Computed values

NiSi (nickel monosilicide) in Pnma, lattice fixed to that of PtSi by GGA-PBEsol → average nearest-neighbor distance ⟨dNN⟩ 2.385 Å, average Ni-site bond length (10 nearest neighbors) 2.666 Å
double perovskite strontium copper tungstate by AM05 → total magnetic moment per atom 0.1 Bohr magnetons per atom